DFT results

| Formula | Space group | Theory | Remark | Result |
|---|---|---|---|---|
| KBiTiReO$_{6}$ | R3m, No. 160 | HSE06 | - | computed least direct gap 2.11 eV; density 7.53 g/cm³; energy above competing phases 164 meV/atom |
| Na2CoAlO4 | P2/m | r2SCANh | - | computed least direct gap 3.43 eV; density 4.40 g/cm³; energy above competing phases 11 meV/atom |
| MgBe$_{4}$O$_{5}$ | R3m, No. 160 | HSE06 | - | computed least direct gap 6.20 eV |
| CrSbO$_{4}$ | Pna2$_{1}$, No. 33 | r2SCAN+U | - | computed least direct gap 2.08 eV |
| NaRuO$_{2}$F$_{2}$ | P-42$_{1}$m, No. 113 | HSE06 | - | computed least direct gap 1.64 eV |
| Ba$_{3}$Co$_{3}$Fe$_{2}$O$_{12}$ | Ia-3d, No. 230 | r2SCAN+U | - | computed least direct gap 1.33 eV |
| NbNSe | R-3m | HSE06 | - | computed least direct gap 0.65 eV; computed band gap with spin-orbit coupling 0.28 eV |
| MoAuGeP$_{3}$ | R3m, No. 160 | HSE06 | - | computed least direct gap 1.08 eV |
| TlAgZn$_{2}$O$_{4}$ | R-3m, No. 166 | HSE06 | - | computed least direct gap 1.60 eV; computed band gap with spin-orbit coupling 1.31 eV |
| MgMn3GeSe2 | P4/nmm | HSE06 | - | computed least direct gap 1.08 eV |
| LaNdAl2O6 | P4/nbm | r2SCAN | 4f levels left out | computed least direct gap 3.86 eV |
| SrCaLu2O5 | Cmc21 | r2SCAN | - | computed least direct gap 3.74 eV |